1. H-passivated Ge(100)-2×1 surface made up of H–Ge–Ge–H dimers, band of the C-H stretch of CH3 bonded to N (the lower in wavenumber of 2 such; one mode per cell) at the reacting site after the step Ge-H* + Hf(NEtMe)4 → Ge-NEtMe* + HfH(NEtMe)3, in-plane cell area of 1.3 nm²: rev-vdW-DF2 (remark: the product may have lower forms) harmonic vibrational frequency 2844 cm-1
2. α-cristobalite SiO2(101) slab bearing 4.9 single silanols (≡Si-OH) per square nanometer of surface, band of the O-H stretch of weakly hydrogen-bonded OH bonded to Si (the higher in wavenumber of 2 such; one mode per cell) at the reacting site after the step O-H* + BCl3 → O-BCl2* + HCl, in-plane cell area of 1.6 nm²: r²SCAN+rVV10 (remark: such values missed their lab check in r2SCAN+rVV10; the product may have lower forms) harmonic vibrational frequency 3754 cm-1, vibrational wavenumber in the harmonic approximation with hydrogen exchanged for deuterium 2735 cm-1